Computed values

[HSE06+rVV10 on r2SCAN+rVV10 geometries] single Re atom on free-standing monolayer 1H-MoTe2 with a single Mo vacancy (remark: not checked against measurements; leaving the opening costs more): through-plane migration barrier across the sheet from the deepest site = 6.87 eV
[rev-vdW-DF2 on r2SCAN+rVV10 geometries] single Co adatom on a free-standing pristine 1T-ZrS2 monolayer (remark: not checked against measurements; assumes that the spin changes freely): through-plane migration barrier across the sheet from the deepest site = 2.07 eV
[HSE06+rVV10 on r2SCAN+rVV10 geometries] one V atom on free-standing monolayer 1H-MoSe2 with O in place of one Se of the upper face (remark: not checked against measurements; assumes that the spin changes freely; a lower state that displaces an atom of the sheet isn't counted): through-plane migration barrier across the sheet from the deepest site = 2.52 eV
[RPBE on r2SCAN+rVV10 geometries] one Y atom on free-standing monolayer h-BN with a 21.8° tilt boundary of pentagons and heptagons, with N-N bonds (remark: not checked against measurements; the highest hop lies on one face, not in the crossing): through-plane migration barrier across the sheet from the deepest site = 3.94 eV
[r2SCAN+rVV10] single Ca atom on free-standing monolayer 1H-MoSe2 with a single Mo vacancy (remark: not checked against measurements; leaving the opening costs more): through-plane migration barrier across the sheet from the deepest site = 2.21 eV
[rev-vdW-DF2 on r2SCAN+rVV10 geometries] 1T-HfS2 monolayer, free-standing, with one top-side S point vacancy and one W atom (remark: not checked against measurements; assumes that the spin changes freely): through-plane migration barrier across the sheet from the deepest site = 2.11 eV
[HSE06+rVV10 on r2SCAN+rVV10 geometries] single Sr atom on free-standing monolayer 1H-MoSe2 with a single Mo vacancy (remark: not checked against measurements; leaving the opening costs more): through-plane migration barrier across the sheet from the deepest site = 1.72 eV
[rev-vdW-DF2 on r2SCAN+rVV10 geometries] single Hf atom on free-standing monolayer 1H-MoSe2 with a V_MoSe6 vacancy complex (one Mo and its six Se neighbours missing) (remark: not checked against measurements; the empty opening is metastable; leaving the opening costs more): through-plane migration barrier across the sheet from the deepest site = 0.45 eV